With HSEsol, we obtain for tetragonal MoBe$_8$Sn$_4$Si$_3$P$_{16}$ (I$\bar{4}$, tetragonal) a volume of 18 Å³ per atom.